[SCAN] Al₄Ga₂N₃As₃ in P3m1, neutral As-on-N antisite defect (As(N)) (next to 4 Al), 36-atom cell: density of states within about 0.4 eV of the Fermi level = 0.068 states/eV per atom
[DFT-PBEsol] Ti-In compound Ti₂In₅ in P4/mbm, Nb-on-In substitution (Nb(In)) (site 2 of 2), 10% Nb: density of states within about 0.4 eV of the Fermi level = 0.755 states/eV per atom